Calculated properties

| formula | functional | remark | result |
|---|---|---|---|
| Fe5Si3/Ge (111) | r2SCAN with HSE06 band edges | - | barrier height Φ_Bn 0.720 eV; barrier height Φ_Bp -0.0673 eV |
| fcc Ag (100)/cubic RbF (100) | r2SCAN+rVV10 with HSE06 band edges | this method failed a lab check: a barrier's change between two metals on one substrate | barrier height Φ_Bn 3.13 eV; barrier height Φ_Bp 4.61 eV |
| fcc Ag (111)/tetragonal Bi2O2Se (103) | r2SCAN+rVV10 with HSE06 band edges | this method failed a lab check: a barrier's change between two metals on one substrate | barrier height Φ_Bn -0.456 eV; barrier height Φ_Bp 1.40 eV |
| Fm-3m Cu(111) on P212121 As2O5(101) | r2SCAN+rVV10 with HSE06 band edges | this method failed a lab check: a barrier's change between two metals on one substrate | barrier height Φ_Bn 0.857 eV; barrier height Φ_Bp 2.93 eV |
| 1L-ZrS2 supported on PdTe2 | r2SCAN+rVV10 with HSE06 band edges | this method failed a lab check: a barrier's change between two contacts, against spectra | barrier height Φ_Bn 0.298 eV; barrier height Φ_Bp 1.69 eV |
| P63/mmc Lu(10-10) on Pm-3m RbAu(110) | r2SCAN+rVV10 with HSE06 band edges | this method failed a lab check: a barrier's change between two metals on one substrate | barrier height Φ_Bn -0.229 eV; barrier height Φ_Bp 0.410 eV |
| tetragonal Nb5Se4 (100)/rhombohedral RhF3 (10-14) | r2SCAN+rVV10 with HSE06 band edges | this method failed a lab check: a barrier's change between two metals on one substrate | barrier height Φ_Bn 1.82 eV; barrier height Φ_Bp 1.38 eV |
| Rh (111)/corundum-type Al2O3 (0001) interface | r2SCAN+rVV10 with HSE06 band edges | - | barrier height Φ_Bn 5.54 eV |